Task: estimate the DFT-PBEsol result for Be2HgZnSe4 (space group Cm).
Answer: shear sound speed (polycrystalline) 2.240 km s⁻¹ and Debye characteristic temperature from elastic data 270.3 K